Crystal  System  Theory  Remark  Result
a-InGaZnO₄ cooled at a rate of 270 × 10¹² K/s  Zn atom (bonded to 5 O; 3.84 Å from the defect) at an O vacancy holding one H (charge -1; as H on metal; the missing O was bonded to 2 In and 2 Zn; nearest metals Zn at 1.7 Å, Zn at 1.9 Å, In at 2.7 Å, In at 2.7 Å and Ga at 3.2 Å)  LAK on r2SCAN geometries  such values missed their lab check; a learned potential made the glass; metals trap two of the electrons, and in HSE06 such forms are almost never as stable as charge +1; includes a lasting rearrangement of the glass  ⁶⁷Zn NMR quadrupolar coupling parameter C_Q 19.2 MHz
a-InGaZnO (In:Ga:Zn = 4:2:3)  Zn atom (neighbours O at 1.92, 1.97 and 2.04 Å; H at 1.74 Å; nearest metal Zn at 3.02 Å; 1.74 Å from the defect) at an O vacancy holding one H (charge -1; as H on metal; the missing O was bonded to 2 In and 2 Zn; nearest metals Zn at 1.8 Å, Zn at 1.9 Å, In at 2.1 Å, In at 2.5 Å and Zn at 3.6 Å)  HSE06 on r2SCAN geometries  such values missed their lab check; a learned potential made the glass; it may ionize in a larger cell; metals trap two of the electrons, and in HSE06 such forms are almost never as stable as charge +1; the sign means little, as η is near 1  ⁶⁷Zn NMR quadrupolar coupling parameter C_Q -15.4 MHz; ηQ 0.92
a-InGaZnO (In:Ga:Zn = 1:1:2)  Zn atom (neighbours O at 1.93, 1.98, 2.00 and 2.02 Å; nearest metal In at 2.99 Å; 2.81 Å from the defect) at interstitial H (charge +1; as a hydroxyl; nearest metals Zn at 2.6 Å, In at 2.6 Å, In at 2.8 Å, Zn at 2.8 Å and Ga at 3.0 Å)  LAK on r2SCAN geometries  such values missed their lab check; a learned potential made the glass  ⁶⁷Zn NMR quadrupolar coupling parameter C_Q 27.8 MHz; ηQ 0.30
a-Ga-Zn-O (cation ratio Ga:Zn = 1:5)  Zn atom (bonded to 3 O; 3.33 Å from the defect) at an O vacancy holding one H (charge +1; as H on metal; the missing O was bonded to 4 Zn; nearest metals Zn at 1.7 Å, Zn at 2.1 Å, Zn at 2.7 Å, Zn at 2.7 Å and Ga at 3.2 Å)  LAK on r2SCAN geometries  such values missed their lab check; a learned potential made the glass  ⁶⁷Zn NMR quadrupolar coupling parameter C_Q 43.5 MHz
a-InGaZnO (In:Ga:Zn = 2:1:3)  Zn atom (bonded to 4 O; 3.70 Å from the defect) at an O vacancy holding one H (charge -1; as H on metal; the missing O was bonded to 1 In, 1 Ga and 2 Zn; nearest metals In at 1.9 Å, Ga at 1.9 Å, Zn at 2.4 Å, Zn at 2.4 Å and Zn at 3.4 Å)  HSE06 on r2SCAN geometries  such values missed their lab check; a learned potential made the glass; it may ionize in a larger cell; metals trap two of the electrons, and in HSE06 such forms are almost never as stable as charge +1  ⁶⁷Zn NMR quadrupolar coupling parameter C_Q -21.7 MHz
amorphous In-Ga-Zn oxide (In:Ga:Zn = 1:3:2)  Zn atom (bonded to 4 O at 1.92 to 2.08 Å), defect-free, quenched sample 3  DFT (r2SCAN)  such values missed their lab check; a learned potential made the glass  ⁶⁷Zn NMR quadrupolar coupling parameter C_Q 17.3 MHz; ηQ 0.68
amorphous In-Ga-Zn oxide (In:Ga:Zn = 2:1:2)  Zn atom (bonded to 4 O; 3.27 Å from the defect) at interstitial H (charge -1; as H on metal; nearest metals Zn at 1.5 Å, Zn at 1.9 Å, Zn at 2.3 Å, In at 2.7 Å and Zn at 3.3 Å)  HSE06 on r2SCAN geometries  such values missed their lab check; a learned potential made the glass; usually not the lowest form at this charge; includes a lasting rearrangement of the glass  ⁶⁷Zn NMR quadrupolar coupling parameter C_Q 17.3 MHz
a-InGaZnO (In:Ga:Zn = 1:1:4)  Zn atom (bonded to 4 O; 3.85 Å from the defect) at interstitial H (charge +1; as a hydroxyl; nearest metals Zn at 2.3 Å, Zn at 2.4 Å, Zn at 2.5 Å, Zn at 2.6 Å and In at 2.7 Å)  HSE06 on r2SCAN geometries  such values missed their lab check; a learned potential made the glass  ⁶⁷Zn NMR quadrupolar coupling parameter C_Q -21.6 MHz
a-InGaZnO (In:Ga:Zn = 4:1:1)  Zn atom (bonded to 5 O; 3.77 Å from the defect) at an O vacancy holding one H (charge -1; as H on metal; the missing O was bonded to 3 In and 1 Zn; nearest metals Ga at 1.7 Å, In at 1.7 Å, In at 2.5 Å, In at 2.9 Å and Zn at 3.2 Å)  DFT (r2SCAN)  such values missed their lab check; a learned potential made the glass; metals trap two of the electrons, and in HSE06 such forms are almost never as stable as charge +1  ⁶⁷Zn NMR quadrupolar coupling parameter C_Q 14.2 MHz; ηQ 0.70
a-Ga-Zn-O (cation ratio Ga:Zn = 2:1)  Zn atom (bonded to 4 O; 3.22 Å from the defect) at interstitial H (charge -1; as H on metal; nearest metals Ga at 1.6 Å, Zn at 1.8 Å, Ga at 2.9 Å, Ga at 3.2 Å and Zn at 3.2 Å)  HSE06 on r2SCAN geometries  such values missed their lab check; a learned potential made the glass; usually not the lowest form at this charge; includes a lasting rearrangement of the glass  ⁶⁷Zn NMR quadrupolar coupling parameter C_Q 18.1 MHz
a-Ga-Zn-O (cation ratio Ga:Zn = 1:1)  Zn atom (bonded to 4 O; 3.03 Å from the defect) at an O vacancy holding one H (charge -1; as H on metal; the missing O was bonded to 1 Ga and 3 Zn; nearest metals Ga at 1.5 Å, Zn at 1.7 Å, Zn at 1.8 Å, Zn at 2.0 Å and Ga at 3.3 Å)  DFT (r2SCAN)  such values missed their lab check; a learned potential made the glass; metals trap two of the electrons, and in HSE06 such forms are almost never as stable as charge +1; the sign means little, as η is near 1  ⁶⁷Zn NMR quadrupolar coupling parameter C_Q -22.9 MHz; ηQ 0.94
a-InGaZnO (In:Ga:Zn = 5:1:3)  Zn atom (bonded to 4 O; 3.56 Å from the defect) at interstitial H (charge +1; as a hydroxyl; nearest metals Ga at 2.4 Å, Zn at 2.5 Å, Zn at 2.6 Å, Zn at 3.1 Å and Ga at 3.2 Å)  LAK on r2SCAN geometries  such values missed their lab check; a learned potential made the glass; includes a lasting rearrangement of the glass  ⁶⁷Zn NMR quadrupolar coupling parameter C_Q 43.1 MHz
a-InGaZnO (In:Ga:Zn = 5:1:6)  Zn atom (bonded to 4 O; 3.79 Å from the defect) at interstitial H (charge -1; as a hydroxyl; nearest metals In at 2.6 Å, In at 2.7 Å, In at 2.7 Å, Zn at 2.8 Å and Ga at 2.9 Å)  LAK on r2SCAN geometries  such values missed their lab check; a learned potential made the glass; metals trap two of the electrons, and in HSE06 such forms are almost never as stable as charge +1; includes a lasting rearrangement of the glass; the sign means little, as η is near 1  ⁶⁷Zn NMR quadrupolar coupling parameter C_Q -14.9 MHz
a-InGaZnO (In:Ga:Zn = 1:3:6)  Zn atom (bonded to 4 O; 3.39 Å from the defect) at an O vacancy (charge 0; the missing O was bonded to 2 Ga and 2 Zn; nearest metals Ga at 1.4 Å, Ga at 1.6 Å, Zn at 2.1 Å, Zn at 2.5 Å and Zn at 3.3 Å)  LAK on r2SCAN geometries  such values missed their lab check; a learned potential made the glass  ⁶⁷Zn NMR quadrupolar coupling parameter C_Q 25.3 MHz
a-In-Zn-O (cation ratio In:Zn = 1:3)  Zn atom (bonded to 3 O; to 4 O without the defect; 1.81 Å from the defect) at an O vacancy (charge 0; the missing O was bonded to 1 In and 3 Zn; nearest metals Zn at 1.8 Å, Zn at 1.8 Å, Zn at 1.8 Å, In at 2.2 Å and Zn at 3.1 Å)  HSE06 on r2SCAN geometries  such values missed their lab check; a learned potential made the glass; includes a lasting rearrangement of the glass  ⁶⁷Zn NMR quadrupolar coupling parameter C_Q 16.6 MHz
a-In-Zn-O (cation ratio In:Zn = 1:1)  Zn atom (bonded to 4 O at 1.96 to 2.03 Å), defect-free, melt-quenched sample 1  LAK on r2SCAN geometries  such values missed their lab check; a learned potential made the glass  ⁶⁷Zn NMR quadrupolar coupling parameter C_Q 9.6 MHz
a-Ga-Zn-O (cation ratio Ga:Zn = 1:2)  Zn atom (bonded to 4 O; 3.06 Å from the defect) at interstitial H (charge -1; as a hydroxyl; nearest metals Ga at 2.3 Å, Ga at 2.5 Å, Ga at 2.6 Å, Zn at 3.1 Å and Zn at 3.1 Å)  HSE06 on r2SCAN geometries  such values missed their lab check; a learned potential made the glass; metals trap two of the electrons, and in HSE06 such forms are almost never as stable as charge +1  ⁶⁷Zn NMR quadrupolar coupling parameter C_Q -13.0 MHz
a-In-Zn-O (cation ratio In:Zn = 1:2)  Zn atom (bonded to 4 O at 1.96 to 2.03 Å), defect-free, melt-quenched sample 2  HSE06 on r2SCAN geometries  such values missed their lab check; a learned potential made the glass  ⁶⁷Zn NMR quadrupolar coupling parameter C_Q -10.6 MHz
a-InGaZnO (In:Ga:Zn = 1:4:1)  Zn atom (bonded to 5 O at 1.92 to 2.25 Å), defect-free, melt-quenched sample 2  DFT (r2SCAN)  such values missed their lab check; a learned potential made the glass; the sign means little, as η is near 1  ⁶⁷Zn NMR quadrupolar coupling parameter C_Q 11.8 MHz; ηQ 0.90